| Formula | Space group | System | Functional | Remark | Highest-frequency Γ mode without LO–TO splitting [cm-1] |
|---|---|---|---|---|---|
| Pb3SnSe4 | R-3m | - | PET-OMAD-S (machine-learned potential) | without LO-TO splitting | 144 |
| rhombohedral Au3InSnBi | R3 | under +5.4% shear between [11-20] and [1-100] | r2SCAN | without LO-TO splitting | 146 |